DFT results

freestanding rutile-type TiO$_2$ (P42/mnm) nanosheet with (110) faces and a thickness of 6 cation layers, pristine surface; r²SCAN+rVV10 (remark: not checked against measurements; these methods wrongly put other TiO2 phases below rutile); formation energy from the bulk rutile polymorph (P42/mnm): 173.2 meV per cation
bulk α-PbO2-type (Pbcn) SnO2; one-shot HSE06 on r²SCAN+rVV10 orbitals and geometries (remark: not checked against measurements); formation energy from the bulk rutile polymorph (P42/mnm): 59.5 meV per cation